Computed values

[DFT-LDA] GaGe2Sb (110) surface (space group I-42d, tetragonal), film thickness 10.4 Å (remark: doubtful: it includes the strain energy of another functional's geometry): specific surface energy = 0.87 J m-2
[DFT (PBEsol)] Co2Sn3 (0001) surface (space group P6_3/mmc, hexagonal), film thickness 6.3 Å: specific surface energy = 0.84 J m-2
[DFT (PBEsol)] Zr4NbPd3 (110) surface (space group P4/mmm, tetragonal), film thickness 9.6 Å: specific surface energy = 1.74 J m-2
[SOGGA] CoPd2 (space group I4/mmm), (001) surface, 5.5 Å film (remark: doubtful: it includes the strain energy of another functional's geometry): specific surface energy = 1.88 J m-2
[HSE06 hybrid DFT] RbBS2 (10-10) surface (space group R-3c, rhombohedral), film thickness 7.6 Å: specific surface energy = 0.25 J m-2
[r²SCAN+D3(BJ)-ATM+SOC] V4GeSiN2 (space group P-6m2), (11-20) surface, 5.9 Å film (remark: doubtful: it includes the strain energy of another functional's geometry): specific surface energy = 2.29 J m-2
[WC] Ir3InAl2 (space group P4/mmm), (110) surface, 4.2 Å film (remark: doubtful: it includes the strain energy of another functional's geometry): specific surface energy = 2.19 J m-2
[OFR2] Mg4ZnIn5 (001) surface (space group P-1, triclinic), film thickness 13.5 Å (remark: doubtful: it includes the strain energy of another functional's geometry): specific surface energy = 0.64 J m-2